C on Si's site near the interface of SiO2 on 4H-SiC(1-100), 5.8 Å into the amorphous SiO2 from interface 1, at a site bonded to 4 O by HSE (remark: one site in one model; shallow levels aren't counted; includes a wider rearrangement of the stack; its depth differs with its charge) → stable charge with the Fermi level at the VBM of 4H-SiC 1 e, stable charge with the Fermi level at the CBM of 4H-SiC 0.00 e